When a Si atom (bonded to 3 O at 1.61 to 1.65 Å and 1 Si at 2.53 Å; 1.4 Å from the defect's centre; 4.7 Å into the amorphous SiO2 from the interface at the Si face (0001) of 4H-SiC) at an O vacancy (charge 0; 5.4 Å into the amorphous SiO2 from the interface at the Si face (0001) of 4H-SiC) in a stack of 4H-SiC with a nitrided SiO2 dielectric on its polar faces is calculated with HSE06 hybrid DFT (remark: one small model of the interface), the net charge on Si from ground-state IAO population analysis is 1.38 e. We ran RPBE//rev-vdW-DF2 on the (10-11) surface of pentatitanium trisilicide (Ti5Si3) (space group P63/mcm) (outer planes as cut: TiSi/Ti/Si/Ti2 at depths of 0.0/0.3/0.4/1.0 Å) (remark: not checked against measurements) and found that its surface formation energy (at mid-range chemical potentials) is 2.13 J/m². We ran ωB97M-V//ωB97X-D3(BJ) on the gas-phase dissociation Mo(NtBu)⁻ → Mo⁻ + NtBu (remark: not checked against measurements) and found that its ΔE of dissociation at 0 K is 3.51 eV. When polar o-phase (Pca21) Hf0.5Zr0.5O2 containing uncompensated O vacancies at a site concentration of 6.25% (at zero stress, single quasirandom Hf16Zr16O60 supercell without domain walls, tensor axes: 1 long axis, 3 along P (P = 0 in fluorite)) is calculated with r2SCAN meta-GGA (remark: not checked against measurements), the stiffness tensor element c11 is 362 GPa, the stiffness tensor element c22 is 370 GPa, the stiffness tensor element c33 is 322 GPa, the stiffness tensor element c23 is 115 GPa, the stiffness tensor element c13 is 106 GPa and the stiffness tensor element c12 is 147 GPa. We ran r2SCAN meta-GGA on a Ga atom (bonded to 5 O; 3.03 Å from the defect) at interstitial H (charge +1; as a hydroxyl; nearest metals In at 2.4 Å, Ga at 2.5 Å, Ga at 2.6 Å, Ga at 2.8 Å and Ga at 3.0 Å) in amorphous In-Ga-Zn-O (In:Ga:Zn = 1:4:1) (remark: such values missed their lab check; a learned potential made the glass) and found that its nuclear quadrupole coupling constant C_Q of ⁷¹Ga is -10.4 MHz and its electric-field-gradient (EFG) asymmetry η is 0.60. When the recoil ejection of Cu from the surface of bare Cu(110) (kick along the outward normal to the Cu atom, which has 11 Cu-Cu bonds to the surface and lies 1.14 Å below the highest atom, 0.72 nm² cell at 0 K, one trajectory after a recoil of 5.978 eV) is calculated with r2SCAN molecular dynamics, the site-projected magnetic moment of the Cu (atomic spheres) at 13.75 fs is 0.00 μ_B, the site-projected magnetic moment of the Cu (atomic spheres) at 25.12 fs is 0.00 μ_B, the site-projected magnetic moment of the Cu (atomic spheres) at 39.34 fs is 0.00 μ_B, the site-projected magnetic moment of the Cu (atomic spheres) at 51.33 fs is 0.00 μ_B, the site-projected magnetic moment of the Cu (atomic spheres) at 66.21 fs is 0.00 μ_B and the site-projected magnetic moment of the Cu (atomic spheres) at 82.55 fs is 0.00 μ_B. When the first intermediate in the aqueous cleavage of the Si-N bond of Si(NHSiH3)2F-NHSiH3 (a cluster model of silicon nitride) by two HF (3 further explicit waters, etchant at 1 mol/L, its parts already together, associative path; at this point: adduct) is calculated with ωB97M-V/SMD//B3LYP-D4, the WBI(Si–N_leaving) is 0.79, the intrinsic atomic orbital (IAO) charge on the Si center is 1.84 e and the IAO charge on the leaving N is -1.18 e. We ran HISS + transition-state theory with a kT/h prefactor on Si• with Ge, O and Si back bonds near the interface of HfO2/SiO2 on Si0.5Ge0.5(001) coherently strained to Si (0.4 Å into the Si0.5Ge0.5 from interface 4, the lower (001) face of Si0.5Ge0.5 against SiO2, total charge +1, reaction: Si-H + H in a bond of the channel → bare Si + H2) (remark: one path at one site in one model; the same calculation in HSE06 missed its lab check) and found that its base-10 logarithm of the zero-point-corrected forward rate in s⁻¹ at 125 °C is -3.4, its base-10 logarithm of the zero-point-corrected forward rate in s⁻¹ at 400 °C is 3.5, its log10 of the reverse-reaction rate per second with zero-point vibrational energy correction, 125 °C is 1.4 and its log10 of the reverse-reaction rate per second with zero-point vibrational energy correction, 400 °C is 6.3. We ran r2SCAN+rVV10 on wurtzite-type GaN (film orientation (0001), biaxial strain ε = -3%) (remark: not checked against measurements) and found that its a-axis lattice parameter is 3.081 Å and its lattice constant c is 5.251 Å. When an O atom (bonded to 2 In and 2 Zn; 3.28 Å from the defect) at an O vacancy (charge 0; the missing O was bonded to 3 In and 1 Zn; nearest metals In at 1.7 Å, In at 1.8 Å, In at 2.7 Å, Zn at 2.7 Å and In at 3.6 Å) in amorphous In-Ga-Zn-O (In:Ga:Zn = 5:1:3) is calculated with r2SCAN meta-GGA (remark: not checked against measurements; a learned potential made the glass; with the core hole its sign may differ), the initial-state O 1s core-level binding energy shift relative to the O average in the defect-free film is -0.08 eV and the initial-state O 1s core-level binding energy shift relative to the same atom in the defect-free structure is 0.05 eV. We ran transition-state theory on ωB97M-V//r2SCAN+rVV10 on the reaction O-H* + Hf(OtBu)4 → O-Hf(OtBu)3* + tBuOH (Hf(OtBu)4 = tetrakis(tert-butoxo)hafnium) at a full inhibitor layer of acetic acid (bound by AcOH + OH* → C2H3O2* + H2O; 6.7 per nm²), less one molecule per cell, on amorphous HfO2 with 6.7 OH per nm² (1.19 nm² cell, gas at 10 Pa) (remark: not checked against measurements; a higher saddle may lie on the way; a surface atom is drawn up, over an unknown barrier; an unconfirmed saddle; crowded by its periodic images; one patch of a glass that a learned potential made; with estimated vibrations) and found that its E_a(from adsorbed state, 250 °C) in the Arrhenius rate law is 1.18 eV and its common logarithm of the forward reaction rate coefficient (per second, from the adsorbed state) at 250 °C is 1.7. We ran ωB97M-V/SMD//B3LYP-D4 on the reaction of the HF2⁻ anion with Si(OH)3–OSi(OH)3 (model compound for SiO2) that cleaves the Si–O linkage in water (no further explicit waters, etchant at 1 mol/L, associative path) (remark: this method missed its lab check; with so few waters the separated reactants lie too high, so the etchant seems too reactive) and found that its electronic part (gas phase) of the Gibbs activation barrier at 25 °C is 86.7 kJ mol⁻¹, its implicit solvation contribution to the free energy barrier at 25 °C is -43.1 kJ mol⁻¹, its zero-point energy contribution to the Gibbs free energy of activation at 25 °C is -0.6 kJ mol⁻¹, its thermal contribution to the activation enthalpy (excluding zero-point energy) at 25 °C is -0.9 kJ mol⁻¹ and its contribution of the entropy of activation to ΔG‡ at 25 °C (−TΔS‡) is 1.8 kJ mol⁻¹. When the gas-phase reaction SiCl3 → SiCl2 + Cl is calculated with CCSD(T)//PBE0-D3(BJ), the enthalpy of bond dissociation at 298 K is 267.5 kJ mol⁻¹. We ran ωB97M-V//PBE0-D3(BJ) on the gas-phase reaction ScBr3 + H2O → ScBr2(OH) + HBr (remark: not checked against measurements; the saddle lies below the separated products; the reactants first form a complex; the barrier from the reactants' complex may be much higher) and found that its ΔH^‡ at 298 K for one step, referenced to isolated reactants is -26.6 kJ mol⁻¹, its ΔG^‡ at 298 K, 1 bar for one step, referenced to isolated reactants is 10 kJ mol⁻¹, its ΔG^‡ at 500 K, 1 bar for one step, referenced to isolated reactants is 35 kJ mol⁻¹ and its ΔG^‡ at 700 K, 1 bar for one step, referenced to isolated reactants is 60 kJ mol⁻¹. We ran rev-vdW-DF2 with HSE06 band edges on As on the Zr site in ordered Hf0.5Zr0.5O2 (space group Cmmm) (chemical potentials referenced to the elemental phases) (remark: not checked against measurements) and found that its midgap formation energy is 7.46 eV and its most stable charge state with the Fermi level at midgap is -1 e. When NF3 on an initially clean TiO2(101) surface, anatase polymorph (coverage 0.86 per nm², reacted: split into NO (with O from the surface, unbound) and 3 × F (on Ti), 3 F-N bonds opened) is calculated with HSE06-D3//r2SCAN+rVV10 (remark: not checked against measurements; other products may be lower), the reactive chemisorption energy, gas-phase reference (negative = exothermic) is -4.33 eV.